DFT results

| crystal | space group | theory | total magnetic moment per atom [μB per atom] |
|---|---|---|---|
| lanthanum orthotantalate (LaTaO$_4$) | C2/c | DFT (r2SCAN) | 0.0 |